[HISS] L10 CoPt [P4/mmm, tetragonal], scandium dopant on a cobalt site (Sc_Co), 1 out of 16 (remark: doubtful: the cells may be in different spin or electronic states, so their differences needn't come from the stated change): electronic density of states near the Fermi level (within about 0.4 eV) = 0.297 states/eV per atom, spin polarization near the Fermi level = -29.98 %, total magnetization of the cell = 37.5 Bohr magnetons